Computed values

Task: estimate the transition-state theory on r2SCAN+rVV10 (no better than guessing on published processes) result for the initial uptake of TiCl4 with no inhibitor on bare TiN(100) versus methylated amorphous SiO2 (a model of SiOCH), with 2.8 Si-CH3 and 1.4 OH per nm² (precursor gas at 10 Pa) (remark: this method missed its lab check on sticking probabilities; first steps on ideal surfaces, not a film's selectivity; one patch of a glass that a learned potential made; the slab may have a lower form; this approach missed its lab check on selectivity; uptake on TiN(100) may be too high).
Answer: log10 of the uptake rate on TiN(100) over that on SiOCH (150 °C) 3.8, log10 of the uptake rate on TiN(100) over that on SiOCH (250 °C) 3.9 and log10 of the uptake rate on TiN(100) over that on SiOCH (350 °C) 3.9

Task: estimate the r2SCAN-D4/SMD//B3LYP-D4 result for hydrolysis of the In–P bond in the InP cluster model In(OH)$_2$(H$_2$O)-PH$_2$ by H2O in aqueous solution (no further explicit waters, etchant at 1 mol/L, hydrolysis) (remark: this method missed its lab check; includes the metal's uptake of water; the metal may hold too few waters).
Answer: Gibbs energy of the reactant complex relative to the separated reactants (25 °C) -1.5 kJ/mol, Gibbs energy of the transition state relative to the separated reactants (In-O forms, In-P breaks and H transfer, 25 °C) 111.4 kJ/mol and Gibbs energy of the product complex relative to the separated reactants (25 °C) 47.3 kJ/mol

Task: estimate the ωB97M-V//ωB97X-D3(BJ) result for gaseous NbCl2⁻ (triplet, anion of: niobium dichloride) (remark: a ground state's spin is unsure).
Answer: electronic energy of the quintet relative to the triplet 0.08 eV

Task: estimate the HSE06 result for a zinc–oxygen divacancy in ZnGaInO$_4$ (P2/m) (ordered cations, at the O site with nearest neighbours 2 Ga + 2 Zn (d$_{avg}$ = 1.99 Å), spin moment 1 μB in the +1 charge state and 0 μB in the 0 charge state) (remark: one charge is never the lowest (negative U); such values missed their lab check).
Answer: emission width at 0 K (electron capture at charge +1) 0.51 eV

Task: estimate the r2SCAN+rVV10 result for AlEt3 adsorbed on bare Mo(110) (adsorbed without dissociation, 0.89/nm²) (remark: this method missed its lab check; counts from the monomer, though the vapour can be largely dimers; at best metastable, as a reacted form is lower in r2SCAN+rVV10).
Answer: adsorption energy (negative if bound) -2.61 eV

Task: estimate the BEEF-vdW on rev-vdW-DF2 geometries result for an ordered monolayer of the phosphonic acid C6H6F9O3P (R-PO(OH)2 → RPO3H* + H*, R = 1H,1H,2H,2H-perfluorohexyl, H* on a surface anion) on bare monoclinic HfO2(-111) (2.29 molecules per nm², 1 per cell) (remark: not checked against measurements; protons moved, so the layer isn't quite the equation's product).
Answer: reaction energy per molecule (from the uncoated surface and the gas, negative if favourable) -3.49 eV

Task: estimate the r2SCAN result for the Mo-terminated A15 Mo3Al(001) / 8.2 O atoms per nm² / AlMo2-terminated A15 Mo3Al(001) junction (sequence from the lowest layer up, close-packed atomic rows parallel to each other) (remark: this method missed its lab check; an idealized interface; it has moments that may be an artifact; a lower structure may exist).
Answer: work of separation (at the weakest cut) 2.90 J/m²

Q: What does ωB97M-V//r2SCAN+rVV10 give for the reaction Ga* + 3 F* + 2 N2H4(g) → Ga vacancy + GaF3(N2H4)2(g) at a top Ga atom (originally bonded to 3 F and 2 O) on fluorinated β-phase Ga$_2$O$_3$(010) with 11.6 F per square nanometre (1.37 nm² slab cell) (remark: not checked against measurements; the surface is metastable, as it has a lower form)?
A: The overall reaction energy per atom removed is 2.17 eV.